Computed values

ordered CuGa0.5Al0.5S2 (#121) | DFT-HSE06 | calculated band gap 2.17 eV
TlPbCu2F8 (thallium lead copper fluoride) (#82) | DFT-r2SCAN | calculated band gap 0.00 eV